Simulation summary

Compound; Space group; Theory; Result
monoclinic PuHfF7; P2_1; DFT (r2SCAN); "nearest neighbours (Hf–F) 1.99 Å; nearest neighbours (Pu–F) 2.28 Å"
orthorhombic NbRhTe5; Cmcm; r²SCAN+rVV10; "nearest neighbours (Rh–Te) 2.62 Å; nearest neighbours (Nb–Te) 2.81 Å"
monoclinic PbMoCl6; C2/c; r²SCAN+U+rVV10; "nearest neighbours (Mo–Cl) 2.36 Å; nearest neighbours (Pb–Cl) 3.01 Å"
monoclinic Ca3PuTi4O12; Pm; r²SCAN+U; "nearest neighbours (Ti–O) 1.95 Å; nearest neighbours (Ca–O) 2.34 Å; nearest neighbours (Pu–O) 2.36 Å"
Ba5Tm8Zn4O21; I4/m; DFT (r2SCAN); "nearest neighbours (Zn–O) 1.97 Å; nearest neighbours (Tm–O) 2.24 Å; nearest neighbours (Ba–O) 2.64 Å"
cubic CsY(SeO3)2; Pa-3; DFT (r2SCAN); "nearest neighbours (Se–O) 1.70 Å; nearest neighbours (Y–O) 2.26 Å; nearest neighbours (Cs–O) 3.26 Å"
triclinic Rb2VTe2S; P-1; r²SCAN+rVV10; "nearest neighbours (V–S) 2.22 Å; nearest neighbours (V–Te) 2.49 Å; nearest neighbours (Rb–S) 3.39 Å"
monoclinic KMnPSe5; C2/m; r²SCAN+rVV10; "nearest neighbours (P–Se) 2.15 Å; nearest neighbours (Mn–Se) 2.40 Å; nearest neighbours (K–Se) 3.26 Å"